First-principles data

mBJ gives CaHgOS (P63mc) a directionally averaged hole effective mass (harmonic mean) of 0.766 m₀.
RPBE gives Nb1 O6 Pb2 Sb1 (Amm2) (+1% biaxial strain in the (010) plane) a calculated minimum vertical band gap of 1.859 eV.
r²SCAN predicts that C1 N1 Nb2 (P4/mmm) (+3% shear strain between [001] and [110]) has an average Fermi velocity of 7.936 10⁵ m/s, an energy relative to the unstrained structure of 4.328 meV per atom and a shear stress of 4.319 GPa.
PBE+D3(BJ) predicts that WSSe (R3m) has an atomic volume of 19 Å3/atom.